Calculated properties

gaseous VHEt3, name: triethylhydridovanadium by binary-encounter-Bethe (BEB) theory on G0W0 levels//ωB97X-D3(BJ) (remark: not checked against measurements) → total electron-impact ionization cross section at 50 eV 22.8 Å², total electron-impact ionization cross section at 70 eV 23.9 Å², total electron-impact ionization cross section at 100 eV 23.1 Å², total electron-impact ionization cross section at 200 eV 18.3 Å², total electron-impact ionization cross section at 500 eV 10.7 Å², total electron-impact ionization cross section at 1000 eV 6.47 Å²
gaseous La(NMe2)2(OH), name: bis(dimethylamido)(hydroxo)lanthanum by binary-encounter-Bethe (BEB) theory on Hartree-Fock orbitals with an ωB97M-V threshold (remark: not checked against measurements) → total electron-impact ionization cross section at 50 eV 21.7 Å², total electron-impact ionization cross section at 70 eV 23.1 Å², total electron-impact ionization cross section at 100 eV 22.7 Å², total electron-impact ionization cross section at 200 eV 18.1 Å², total electron-impact ionization cross section at 500 eV 10.7 Å², total electron-impact ionization cross section at 1000 eV 6.48 Å²